Computed values

monoclinic ordered Cd0.2Mg0.1Zn0.7Te (space group Pm, no. 6)
functional: DFT (PBEsol)
average volume per atom: 29.7 Å³/atom